DFT results

Hf2VS4Te2 in #8 by DFT (LDA) (remark: doubtful: it includes the strain energy of another functional's geometry) -> formation energy -1.14 eV/atom
Zn5SeTe4 in #119 by DFT-PBEsol -> formation energy -0.44 eV/atom
AlB4N5 in #44 by DFT-HSE06 (remark: doubtful: it includes the strain energy of another functional's geometry) -> formation energy -1.18 eV/atom
LaNb2Si2C in #123 by vdW-DF2 -> formation energy -0.51 eV/atom
CuScTe2 in #115 by rev-vdW-DF2 -> formation energy -0.69 eV/atom
Sc2In2SeS5 in #8 by r2SCAN+D3(BJ) -> formation energy -1.46 eV/atom
Hf2N (dihafnium nitride) in #141 by RPA@r2SCAN -> formation energy -1.20 eV/atom
FeCu9Zn2 in #123 by DFT-PBEsol -> formation energy 0.02 eV/atom
AgCdInSe3 in #8, 57% unlike-species pairs, Cm ordering by DFT-r2SCAN -> formation energy -0.59 eV/atom
ScIrRu2 in #123 by DFT-r2SCAN -> formation energy -0.28 eV/atom
Nb7Si in #139 by DFT (LDA) -> formation energy -0.10 eV/atom
MnFe3B4 in #25 by DFT-PBEsol -> formation energy -0.48 eV/atom